Computed values

compound  symmetry  functional  result
Magnéli phase tetravanadium heptoxide  -  r2SCAN+U  mass per unit volume 4.69 g cm⁻³; ΔE vs. competing phases -2 meV per atom
orthorhombic RbPbF3 (rubidium lead fluoride)  No. 33  r²SCAN  mass per unit volume 5.67 g cm⁻³; ΔE vs. competing phases 13 meV per atom; cohesive energy per atom 3.93 eV per atom
trigonal NaRhSe2  No. 164  HSE  theoretical smallest valence-to-conduction band separation at the same k-point 1.80 eV
rhombohedral Pb2EuSbO6  No. 148  r²SCAN  highest magnetic moment on any atom 5.95 μ_B; magnetic polarization J 0.47 T; energy gain of the FM state over the most stable alternative spin configuration 1 meV per magnetic atom